{"formula": "second intermediate in the aqueous cleavage of the Ge-S bond of Ge(OH)3-SGeH3 (a cluster model of sulfur-passivated germanium) by HF", "case": "3 further explicit waters, etchant at 1 mol/L, associative path; at this point: adduct", "xc": "ωB97M-V/SMD//B3LYP-D4", "Ge-S Wiberg bond order (bond to the leaving group)": 0.26, "intrinsic atomic orbital charge on the central Ge [e]": 1.74, "intrinsic atomic orbital charge on the leaving S [e]": -0.26, "Ge-F Wiberg bond order (new bond)": 0.53}